{"formula": "TiSiO4 (titanium orthosilicate)", "sg": "Cmmm", "case": "(010)-oriented surface, 6.4 Å thin film", "xc": "GGA-PBE", "calculated band gap Eg [eV]": 1.50}
{"formula": "Sr2HfSiO6", "sg": "Fm-3m", "xc": "r2SCAN+D3(BJ)", "calculated band gap Eg [eV]": 4.91}
{"formula": "(010)-oriented BaSeS surface", "sg": "Cc", "case": "7.4 Å thin film", "xc": "HSE06@PBE", "calculated band gap Eg [eV]": 2.02}
{"formula": "ordered WS0.5Se1.5", "sg": "C2/m", "case": "two-dimensional structure, layer number N = 1", "xc": "HSE06@PBE", "calculated band gap Eg [eV]": 2.17}